DFT results

| Crystal | Space group | System | measured | Functional | Remark | Result |
|---|---|---|---|---|---|---|
| Mg-Ag-In compound Mg2Ag3In | Cmmm | - | - | GGA-PBEsol | - | density of states within about 0.4 eV of the Fermi level 0.222 states/eV per atom |
| PbSnS2 | C2/m | (010) surface, 4.1 Å film | - | r2SCAN meta-GGA | - | electron affinity 3.2 eV |
| C2 Cr2 Hf3 N3 | R3m | P_N (site 1 of 3), 1 in 12 | - | r2SCAN meta-GGA | - | density of states within about 0.4 eV of the Fermi level 0.331 states/eV per atom; spin polarisation near the Fermi level 22.27 %; largest spin moment on one atom 2.477 μB |
| scandium carbide (Sc5C) | R-3m | - | - | GGA-PBEsol | - | lowest optical phonon at the zone centre (negative if imaginary) 45.67 cm⁻¹ |
| La2Pd4Zn3In | P-4m2 | neutral La interstitial, 30-atom cell | - | r2SCAN meta-GGA | - | largest shift of a host atom 1.033 Å |
| InAl2GaAs2P2 | Pmm2 | - | - | WC | - | volume 23 Å³ per atom |
| RbMgCrBr6 | P312 | - | - | PET-OMat-S (machine-learned potential) | - | volume 35 Å³ per atom |
| Mo1 Re1 S3 Se1 | Cm | neutral Va_S (site 3 of 6), 24-atom cell | - | r2SCAN+D3(BJ) | - | density of states within about 0.4 eV of the Fermi level 0.355 states/eV per atom |
| Y-Ga-Al compound YGa3Al2 | P-3m1 | (10-10) slab, 3.9 Å film | - | DFT-LDA | doubtful: it includes the strain energy of another functional's geometry | surface energy 1.3 J/m² |
| In3 S2 Se2 | C2/m | (110) slab, 7.4 Å film | - | PBEsol+D3(BJ) | - | work function 5.0 eV |
| orthorhombic nickel germanide | - | - | - | GGA-PBEsol | - | energy of formation -0.4 eV per atom |
| tetragonal BaFe2As2 | I4/mmm | - | a = 3.96, c = 12.99 Å (tetragonal, 298 K) | r2SCAN meta-GGA | - | lattice constant a 3.924 Å; lattice constant c 12.66 Å |
| Cs4 S1 Se1 | R-3m | Te_S, 1 in 4 | - | r2SCAN+rVV10 | - | substitution energy 0.3 eV |
| W5MoIr5Cu | Pm | neutral W vacancy (site 1 of 5), 24-atom cell, from the pure elements | - | GGA-PBEsol | - | defect formation energy 3.4 eV |
| strontium zinc chloride (SrZnCl4) | I4_1/a | (001) slab, 14.3 Å film | - | HSE06 hybrid DFT | - | electron affinity 2.7 eV |
| Mn-Rh compound Mn5Rh | P-62m | - | - | GGA-PBEsol | - | volume 11 Å³ per atom |
| TiPdNiSn | F-43m | (110) surface, 11.0 Å film | - | DFT-LDA | - | work function 4.7 eV |
| strontium technetium oxide (SrTcO3) | - | (110) slab, about 10 Å thick (on the ordered crystal's own axes) | - | DFT-LDA | - | electron affinity 3.5 eV |
| Al-Sn compound AlSn4 | Ccce | (001) slab, 6.6 Å film | - | GGA-PBEsol | - | density of states within about 0.2 eV of the Fermi level 0.571 states/eV per atom |
| scandium silver germanide (ScAgGe) | P-62m | (10-10) slab, 7.9 Å film | - | GGA-PBEsol | - | density of states within about 0.2 eV of the Fermi level 0.528 states/eV per atom |
| Y2LuAu5 | Amm2 | - | - | WC | - | theoretical band gap 0.0 eV |
| tantalum tungsten molybdenum silicide (Ta2WMo2Si3) | C2/c | Ti_Ta, 1 in 8 | - | DFT-LDA | doubtful: it includes the strain energy of another functional's geometry | substitution energy -0.6 eV |
| Ga2 In1 Se1 Te2 | Cm | free-standing 2D crystal, 1 layer | - | TASK | - | electron affinity 3.1 eV |
| lithium indium aluminum selenide (Li2InAlSe4) | I-42m | - | - | HSE06 hybrid DFT | - | theoretical widest gap near the Fermi level 2.553 eV; theoretical gap between filled and empty levels 2.553 eV |
| Sr-Zn-In compound Sr2Zn7In | P-4m2 | neutral Va_Zn (site 1 of 5), 30-atom cell, from the pure elements | - | BEEF-vdW | doubtful: it includes the strain energy of another functional's geometry | defect formation energy 0.7 eV |
| RbTi5Se8 | C2/m | neutral Ti vacancy (site 3 of 3), 28-atom cell | - | rev-vdW-DF2 | - | density of states within about 0.4 eV of the Fermi level 0.622 states/eV per atom |
| tantalum rhodium carbide (Ta2RhC) | R-3m | neutral Va_Rh, 28-atom cell | - | GGA-PBEsol | - | density of states within about 0.4 eV of the Fermi level 0.561 states/eV per atom |
| LaRhPdSbAs | P4/nmm | neutral Rh vacancy, 30-atom cell, from the pure elements | - | GGA-PBEsol | - | defect formation energy 1.5 eV |
| titanium germanide (Ti2Ge) | I4/mmm | (001) slab, 21.4 Å film | - | HISS | - | work function 3.7 eV |
| potassium gold sulfide (KAuS3) | C2/c | (001) slab, 10.3 Å film | - | GGA-PBEsol | - | theoretical band gap 1.7 eV |
| NbRh3 | Pm-3m | Pd substituting for Rh, 16.7% Pd | - | r2SCAN meta-GGA | - | lattice constant a 3.881 Å; mean distance from the doped site to its 12 nearest neighbours 2.744 Å; change in volume per atom 0.898 % |
| La-Cu-Ga-Sn compound LaCu2GaSn | P4/nmm | (100) slab, 10.9 Å film | - | r2SCAN+SOC | doubtful: the cells may differ in a second way, such as a distortion that only some of them made, so their differences needn't come from the stated change | surface energy 1.2 J/m² |